Calculated properties

compound  symmetry  case  theory  remark  result
intermetallic Ta₄Mo₅  I4/mmm  (110) surface plane, t_film = 6.8 Å  rev-vdW-DF2  -  DOS within ~0.2 eV of E_F 1.031 states/eV per atom
intermetallic CaScTaIr₂  I-4m2  (100) surface plane, t_film = 6.5 Å  MS-B86bl  -  DOS within ~0.2 eV of E_F 0.974 states/eV per atom
intermetallic V₃Cr₅  P4/mmm  (110) surface plane, t_film = 10.1 Å  r²SCAN  -  DOS within ~0.2 eV of E_F 0.851 states/eV per atom
silver  Fm-3m  (311) surface plane, t_film = 4.9 Å  SCC-DFTB (tight binding)  -  DOS within ~0.2 eV of E_F 0.354 states/eV per atom
ordered Ta₀.₈Nb₀.₂C  I4/m  (001) surface plane, t_film = 8.9 Å  r²SCAN  doubtful  DOS within ~0.2 eV of E_F 0.265 states/eV per atom
intermetallic Ta₂Pt₄Ni₃  -  (001)-oriented slab, about 8 Å thick, orientation given in the ordered crystal's axes, with palladium in place of the outermost nickel  LDA (VWN)  -  DOS within ~0.2 eV of E_F 0.899 states/eV per atom
intermetallic Ti₂NbSn  Ama2  -  HSE  -  DOS within ~0.2 eV of E_F 1.019 states/eV per atom
intermetallic BaMgAg  -  (001)-oriented slab, about 9 Å thick, orientation given in the ordered crystal's axes, with strontium in place of the outermost barium  GGA-PBEsol  doubtful  DOS within ~0.2 eV of E_F 0.664 states/eV per atom
L12 AgCu₃  -  (111) surface plane, t_film = 6.4 Å  GGA-PBEsol  doubtful: the k-mesh, or the interpolation on it, may be too coarse  DOS within ~0.2 eV of E_F 0.583 states/eV per atom
HfZrCSb  P-3m1  -  GGA-PBEsol  -  DOS within ~0.2 eV of E_F 0.473 states/eV per atom; isotropic shear modulus μ (Hill approximation) 66.07 GPa; isotropic Young's modulus in the Voigt–Reuss–Hill (VRH) scheme 172.8 GPa; second-order elastic constant C11 198.7 GPa; second-order elastic constant C12 122.0 GPa; second-order elastic constant C13 114.0 GPa
Hf₆AgSb₂ (hafnium silver antimonide)  P-62m  (10-10) surface plane, t_film = 6.7 Å  HSE  -  DOS within ~0.2 eV of E_F 0.859 states/eV per atom
intermetallic Pd₂AuBi₄  R-3m  -  DFT-LDA  -  DOS within ~0.2 eV of E_F 0.416 states/eV per atom
molybdenum disilicide  -  (001)-oriented slab, film thickness ~8 Å  WC  -  DOS within ~0.2 eV of E_F 0.531 states/eV per atom
VRhAs (vanadium rhodium arsenide)  Pnma  (100) surface plane, t_film = 12.1 Å  GGA-PBEsol  doubtful  DOS within ~0.2 eV of E_F 0.681 states/eV per atom; spin polarization near E_F 19.63 %; maximum spin magnetic moment on a single atom 0.934 Bohr magnetons
intermetallic HfTa₅Mo₆  Immm  (001) surface plane, t_film = 20.4 Å  r²SCAN  -  DOS within ~0.2 eV of E_F 0.846 states/eV per atom
quaternary Heusler CrFeCoGe  F-43m  -  OFR2  -  DOS within ~0.2 eV of E_F 0.613 states/eV per atom; Fermi-surface average of v_F 1.634 10⁵ m/s; spin polarization near E_F 95.96 %; maximum spin magnetic moment on a single atom 1.774 Bohr magnetons
Hf6VAs2  P-62m  (10-10) surface, 19.1 Å film  TASK  -  DOS within ~0.2 eV of E_F 0.644 states/eV per atom
intermetallic BaIr₂Sn₂  -  (010)-oriented slab, about 12 Å thick, orientation given in the ordered crystal's axes, with silicon in place of the outermost tin  SOGGA  -  DOS within ~0.2 eV of E_F 0.453 states/eV per atom
ScAgAs₂ (scandium silver arsenide)  P4/nmm  (101) surface plane, t_film = 10.7 Å  r²SCAN+SOC  -  DOS within ~0.2 eV of E_F 0.322 states/eV per atom
Sc6IrSb2  P-62m  (10-10) surface, 19.8 Å film  GGA-PBEsol  -  DOS within ~0.2 eV of E_F 1.189 states/eV per atom
2H-gold  -  (11-20) surface plane, t_film = 8.5 Å  r²SCAN  doubtful  DOS within ~0.2 eV of E_F 0.214 states/eV per atom
Nb₄GeC₂Sb  P-6m2  -  vdW-DF2  -  DOS within ~0.2 eV of E_F 0.535 states/eV per atom
intermetallic Mn₂RuSn  F-43m  (110) surface plane, t_film = 8.6 Å  DFT-LDA  doubtful  DOS within ~0.2 eV of E_F 0.914 states/eV per atom; spin polarization near E_F 4.01 %; maximum spin magnetic moment on a single atom 3.114 Bohr magnetons
Sc₂Ir₆B (scandium iridium boride)  Fm-3m  (111) surface plane, t_film = 4.6 Å  HSE  -  DOS within ~0.2 eV of E_F 0.589 states/eV per atom